Computed values

| Compound | Space group | Method | Result |
|---|---|---|---|
| TaInNi2O6 | R3 | r²SCAN+U | absolute local spin moment on Ni including SOC 1.68 Bohr magnetons |
| barium nickel tantalate (Ba3NiTa2O9) | P-3m1 | r²SCAN+U | absolute local spin moment on Ni including SOC 1.74 Bohr magnetons |
| tungsten(IV) oxide (WO2) | Fm-3m | r²SCAN+U | absolute local spin moment on W including SOC 1.12 Bohr magnetons; total spin moment M_spin with spin–orbit coupling (SOC) 1.98 μB per formula unit |
| tetragonal bismuth iron oxide | - | r²SCAN+U | absolute local spin moment on Fe including SOC 3.73 Bohr magnetons |
| VSnO2 | C2/m | r²SCAN+U | absolute local spin moment on V including SOC 1.54 Bohr magnetons |
| ScSnMoO6 | P42nm | r²SCAN+U | absolute local spin moment on Mo including SOC 0.55 Bohr magnetons |
| IrU2C2 | I4/mmm | r2SCAN meta-GGA | absolute local spin moment on U including SOC 1.01 Bohr magnetons; absolute local spin moment on Ir including SOC 0.18 Bohr magnetons; total spin moment M_spin with spin–orbit coupling (SOC) 2.41 μB per formula unit |
| VHf6Sb2 | P-62m | r2SCAN meta-GGA | absolute local spin moment on V including SOC 0.61 Bohr magnetons; total spin moment M_spin with spin–orbit coupling (SOC) 0.87 μB per formula unit |